Simulation summary

Within RPBE, a single W adatom on Mo(110) with Mg in a quarter of its top layer (remark: the same calculation in r2SCAN+rVV10 missed its lab check on metal adatoms; the added element's arrangement is assumed) is found to have an E_b of the adatom relative to the free atom (negative = bound) of -6.248 eV.

Within RPBE, S_1 on Rh(100) (remark: not checked against measurements) is found to have an E_b of the adatom relative to the free atom (negative = bound) of -5.519 eV.

Within GGA-PBEsol, Zn_1 on Ru(101̄0) (remark: the same calculation in r2SCAN+rVV10 missed its lab check on metal adatoms) is found to have an E_b of the adatom relative to the free atom (negative = bound) of -2.301 eV.

a single Sn adatom on monolayer WS2 was studied in r2SCAN+rVV10 (remark: this method missed its lab check on metal adatoms), where its E_b of the adatom relative to the free atom (negative = bound) equals -1.013 eV.

Os_1 on Al(111) was studied in GGA-PBEsol (remark: the same calculation in r2SCAN+rVV10 missed its lab check on metal adatoms; it's partly embedded in the top layer), where its E_b of the adatom relative to the free atom (negative = bound) equals -7.083 eV.

a single Hf adatom on Ag(111) was studied in RPBE (remark: the same calculation in r2SCAN+rVV10 missed its lab check on metal adatoms; functionals disagree on its spin), where its E_b of the adatom relative to the free atom (negative = bound) equals -2.313 eV.